Calculated properties

When the etch step (*Ge)(*GeH)2GeBr + HBr(g) → (*GeH)2GeBr2 + *GeH (HBr breaking the Ge-Ge back bond) on H/Ge(110) at a coverage of one H on every top-layer Ge atom (simulation cell of 1.36 nm²) is calculated with r2SCAN+rVV10, the zero-point correction to the activation barrier (from the adsorbed state) is -0.04 eV, the zero-point correction to the transition-state energy (relative to the separated reactants) is -0.02 eV, the zero-point correction to the adsorption energy before reaction is 0.03 eV and the zero-point correction to the reaction energy (from the separated reactants to the product) is 0.05 eV.
When Zr in solid solution in hexagonal MoP [P-6m2] (element-rich limits at μi = μi(pure element) or where a vacancy formation energy reaches zero, other compounds neglected) is calculated with PBEsol on r2SCAN geometries (remark: the same calculation in r2SCAN missed its lab check; this route is in doubt), the equilibrium activation energy of diffusion by Mo vacancies, from its most stable site (Mo-rich) is 6.52 eV and the equilibrium activation energy of diffusion by Mo vacancies, from its most stable site (P-rich) is 5.00 eV.
When Cr_Mg in MgO (charge +1, spin 3/2, about Oh symmetry, nucleus: Mg with 6 O at 2.08 to 2.12 Å, 2.99 Å from the atom with the most spin, mean of 12 alike) is calculated with PBEsol on HSE06 geometries, the quadrupole coupling eQVzz/h of ²⁵Mg is -0.93 MHz and the net spin on the atom (in its Voronoi cell) is 0.003 electrons.
We ran LAK with a full core hole on r2SCAN geometries on an O atom (neighbours Ga at 1.77 Å (which has 4 O), Zn at 1.86 Å (4 O), Ga at 1.88 Å (4 O)) in amorphous oxide of Ga and Zn in the atomic ratio 5:1 (quenched, defect-free, sample ID 2, 1 eV broadening applied, energy calibrant: measured ZnO peak) (remark: not checked against measurements; a learned potential made the glass) and found that its peak cross-section of the O K-edge absorption (1st of 3 peaks) is 1.20 Mb, its peak cross-section of the O K-edge absorption (2nd of 3 peaks) is 1.02 Mb and its peak cross-section of the O K-edge absorption (3rd of 3 peaks) is 0.39 Mb.
We ran harmonic transition-state theory on rev-vdW-DF2 on the reaction Ni(tmeda)Cl2* → NiCl2* + tmeda* on Ni/Si-terminated NiSi(111) precovered with 2.6 N(CH3)2 per nm² (1.54 nm² cell, tmeda: tetramethylethylenediamine) (remark: this method missed its lab check on clean surfaces' barriers; an adsorbed state may be short-lived; the path may rise further; only an estimate, as no saddle converged; may be too fast, as any rise to the separated fragments isn't counted) and found that its log10 of the forward rate constant in s⁻¹ (200 °C) is 11.1, its log10 of the forward rate constant in s⁻¹ (300 °C) is 11.2 and its log10 of the forward rate constant in s⁻¹ (400 °C) is 11.4.
When an In atom (bonded to 5 O; 2.88 Å from the defect) at an O vacancy holding one H (charge +1; as H on metal; the missing O was bonded to 3 In and 1 Zn; nearest metals Zn at 1.8 Å, In at 2.2 Å, In at 2.3 Å, In at 2.8 Å and In at 2.9 Å) in amorphous In-Zn oxide (In:Zn = 1:1) is calculated with LAK on r2SCAN geometries (remark: such values missed their lab check, which had only other elements; a learned potential made the glass), the quadrupole coupling C_Q of ¹¹⁵In is 78 MHz.
We ran PBEsol ΔSCF on r2SCAN geometries on the (Ga_Zr + F_O) complex in monoclinic ZrO2 (charge 0, on the O site with 3 Zr at 2.05 to 2.16 Å, atom: F with 2 Zr at 2.19 to 2.26 Å, 1 Ga at 2.32 Å and 5 O at 2.59 to 2.80 Å, part of the defect) (remark: such values missed their lab check, which had only other elements) and found that its core-level F 1s binding-energy shift (relative to F on O's site at charge +1) is -0.97 eV.
We ran r2SCAN on HSE06 geometries on Ga on Si's site next to Sn on Si's site in α-quartz SiO2 [P3221] (charge 0, spin 1/2, about C1 symmetry, nucleus: Sn with 4 O at 1.89 to 2.00 Å, part of the defect, 2.0 Å from the atom with the most spin) (remark: the isotropic part lacks core polarization) and found that its isotropic ¹¹⁹Sn hyperfine coupling a is 363 MHz and its axial ¹¹⁹Sn hyperfine coupling b (A∥ = a + 2b) is 10.5 MHz.
We ran rev-vdW-DF2 on the band of the bend of OH bonded to two Hf (the 3rd highest in wavenumber of 3 such; one mode per cell) at the reacting site after the step O-H* + HfBr4 → O-HfBr3* + HBr on hydroxylated monoclinic HfO2(-111), with 2.3 terminal OH and 2.3 bridging OH per nm² (1.3 nm² cell) (remark: such values missed their lab check in r2SCAN+rVV10; the product may have lower forms) and found that its harmonic wavenumber is 771 cm-1.
We ran PBEsol on HSE06 geometries on technetium substituting for gallium in indium gallium zinc oxide [P2/m] (Ga and Zn ordered in rows, charge +1, spin 3/2, about Cs symmetry, nucleus: Zn with 4 O at 1.96 to 2.02 Å, 3.41 Å from the atom with the most spin, mean of 2 alike) (remark: the isotropic part lacks core polarization) and found that its isotropic ⁶⁷Zn hyperfine coupling a is 7.49 MHz and its axial ⁶⁷Zn hyperfine coupling b (A∥ = a + 2b) is 0.37 MHz.
We ran r2SCAN molecular dynamics on the recoil ejection of Mo from the surface of initially bare Mo(110), then modified (added H: 10.7 per nm²) (kick along the outward normal to the Mo atom, which has 10 Mo-Mo and 3 Mo-H bonds to the surface and lies 1.06 Å below the highest atom, 0.84 nm² cell at 0 K) (remark: this method missed its lab check on differences between elements' cohesive energies; it probably has to squeeze past another atom) and found that its threshold recoil energy is 8.43 eV and its ratio of the threshold recoil energy to the frozen-atom removal energy is 1.06.
We ran binary-encounter-Bethe (BEB) theory on G0W0 levels//ωB97X-D3(BJ) on gaseous NHSiMe3 (name: trimethylsilylaminyl radical) (remark: not checked against measurements) and found that its total electron-impact ionization cross section at 100 eV is 14.7 Å², its total electron-impact ionization cross section at 200 eV is 11.4 Å², its total electron-impact ionization cross section at 500 eV is 6.61 Å² and its total electron-impact ionization cross section at 1000 eV is 3.98 Å².